First-principles data

r²SCAN gives NaSrP3O9 [P-1] (at 300 K) a lattice thermal conductivity of 1.6 W/(m K), an isotopically pure lattice thermal conductivity of 1.6 W/(m K), a lattice thermal conductivity in 100 nm grains of 1.5 W/(m K), a lattice thermal diffusivity of 0.80 mm²/s, an isochoric heat capacity of 2.06 MJ/(m³ K) and a heat capacity weighted anharmonic linewidth percent of frequency of 3.7.
r²SCAN gives NaCrSeS [R3m] (at 600 K) a lattice thermal conductivity of 3.0 W/(m K), an isotopically pure lattice thermal conductivity of 3.1 W/(m K), a lattice thermal conductivity in 100 nm grains of 2.6 W/(m K), a lattice thermal diffusivity of 1.4 mm²/s, an isochoric heat capacity of 2.11 MJ/(m³ K) and a heat capacity weighted anharmonic linewidth percent of frequency of 3.1.
r²SCAN+rVV10 gives the zinc beryllium telluride ZnBeTe2 [I-42d] (at 300 K) a lattice thermal conductivity (a) of 17 W/(m K), a lattice thermal conductivity (b) of 17 W/(m K) and a lattice thermal conductivity (c) of 16 W/(m K).
r²SCAN+rVV10 predicts that CrSbS3 [Pnma] (at 600 K) has a lattice thermal conductivity of 2.0 W/(m K), an isotopically pure lattice thermal conductivity of 2.0 W/(m K), a lattice thermal conductivity in 100 nm grains of 1.7 W/(m K), a lattice thermal diffusivity of 1.0 mm²/s, an isochoric heat capacity of 1.98 MJ/(m³ K) and a heat capacity weighted anharmonic linewidth percent of frequency of 3.7.
r²SCAN gives the strontium holmium sulfide SrHo2S4 [Pnma] (at 600 K) a lattice thermal conductivity of 1.3 W/(m K), an isotopically pure lattice thermal conductivity of 1.3 W/(m K), a lattice thermal conductivity in 100 nm grains of 1.0 W/(m K), a lattice thermal diffusivity of 0.76 mm²/s, an isochoric heat capacity of 1.68 MJ/(m³ K) and a heat capacity weighted anharmonic linewidth percent of frequency of 4.7.
r²SCAN+rVV10 gives TaS3 [C2/m] (at 300 K) (remark: metallic, and in good metals electrons carry most of the heat; the lattice part leaves out scattering by electrons, so may be too high) a lattice thermal conductivity of 7.7 W/(m K), an isotopically pure lattice thermal conductivity of 7.8 W/(m K), a lattice thermal conductivity in 100 nm grains of 4.7 W/(m K), a lattice thermal diffusivity of 4.2 mm²/s, an isochoric heat capacity of 1.84 MJ/(m³ K) and a heat capacity weighted anharmonic linewidth percent of frequency of 0.88.
r²SCAN predicts that BaPtTeO6 [P312] (at 600 K) has a lattice thermal conductivity (a) of 5.0 W/(m K), a lattice thermal conductivity (b) of 5.0 W/(m K) and a lattice thermal conductivity (c) of 2.0 W/(m K).
r²SCAN+U gives the magnesium manganese tungsten oxide Mg2MnWO6 [R3] (at 300 K) a lattice thermal conductivity (a) of 6.1 W/(m K), a lattice thermal conductivity (b) of 6.1 W/(m K) and a lattice thermal conductivity (c) of 5.9 W/(m K).